With r2SCAN meta-GGA, we obtain for CaCu3Ga4 (P4/mmm, tetragonal) a wavelength (dip in reflectance) of 620 nm and a reflectance (dip in reflectance) of 69 %.
With r2SCAN meta-GGA, we obtain for SrReN3 (C2/c) a field gradient Vzz (Re) of 12.8 ×10²¹ V/m², a field gradient's asymmetry (Re) of 0.60, a quadrupole coupling size (Re) of 602 MHz and a highest NQR line (Re) of 170 MHz.